Simulation summary

Compound; Symmetry; Theory; Colour CIELAB (L*); Colour CIELAB (a*); Colour CIELAB (b*); Colour CIELAB (C*)
Pd5In2Bi; #139; r2SCAN meta-GGA; 80; 1; 8; 8
CuAu5; #189; r2SCAN meta-GGA; 83; 0.00; 8; 8
Pd9PtAl2; #123; r2SCAN meta-GGA; 84; 1; 4; 4
BaAgInSn2; #119; r2SCAN meta-GGA; 80; 1; 1; 2
CaIn2Ge2; #164; r2SCAN meta-GGA; 78; 1; -6; 7
EuIr2Si2; #139; r2SCAN meta-GGA; 72; 1; 6; 6
Ir2B; #194; r2SCAN meta-GGA; 82; -4; 3; 5
Y2Cu4Ga3Ge; #115; r2SCAN meta-GGA; 78; 2; 7; 8
CoPd3Te8; #12; r2SCAN+rVV10; 86; 0.00; 3; 3
Ca2Ir3PtGe4; P-4m2; r2SCAN meta-GGA; 79; 4; 6; 7
Y3Mg3ZnAl2; P-62m; r2SCAN meta-GGA; 85; -4; 8; 9
Hf2Zn; #140; r2SCAN meta-GGA; 80; 1; 1; 1
V4W3Mo4; #12; r2SCAN meta-GGA; 80; 1; 1; 1
La2GeSb; #63; r2SCAN+rVV10; 70; 1; -2; 2
Ti5Ta5P6; #38; r2SCAN meta-GGA; 79; 1; 3; 3
Sc4MgPdZn2; #166; r2SCAN meta-GGA; 77; -3; 4; 5
Tl3BiPo; #11; r2SCAN+rVV10; 80; 1; -2; 2
BiSn5Te4; I4/mmm; r2SCAN+rVV10; 89; 3; -1; 3
CaCuMg6O8; #123; r2SCAN+U; 33; 0.00; -4; 4
PdAuSe2; #166; r2SCAN meta-GGA; 73; 2; 1; 2
Y2Pd3Ge4; #64; r2SCAN meta-GGA; 79; 1; 6; 6
LaScZn4; P6/mmm; r2SCAN meta-GGA; 76; 0.00; -3; 3
Y2CuAg; #123; r2SCAN meta-GGA; 69; 3; 7; 8
LaPt10Bi; #47; r2SCAN meta-GGA; 82; 1; 2; 2